Simulation summary

Q: What does r²SCAN give for hexagonal Zr6SiSb2 [P-62m, #189]?
A: The G is 66 GPa and the Young modulus is 167 GPa.

Q: What does r²SCAN+rVV10 give for orthorhombic Cs2Se2 [Pbam, #55]?
A: The G is 11 GPa and the Young modulus is 26 GPa.